First-principles data

According to DFT-LDA, an yttrium atom occupying a barium lattice site in Ba2Ir3O9 (I23, cubic) (on 1 of 4 sublattice sites) has a DOS within ~0.4 eV of E_F of 0.640 states/eV per atom.

According to DFT (PBEsol), a bismuth atom occupying an antimony lattice site in LaRhNiSnSb (Cmme, orthorhombic) (on 1 of 6 sublattice sites) has a DOS within ~0.4 eV of E_F of 0.583 states/eV per atom.

At the DFT (PBEsol) level, a neutral interstitial nitrogen atom in Ti2MoPd (Fm-3m, cubic) (32 atoms/cell) shows a DOS within ~0.4 eV of E_F of 0.635 states/eV per atom.

At the r²SCAN+SOC level, a palladium atom occupying a gold lattice site (7-fold site) in Au3Sn2Sb2 (C2/m, monoclinic) (on 1 of 12 sublattice sites) shows a DOS within ~0.4 eV of E_F of 0.403 states/eV per atom.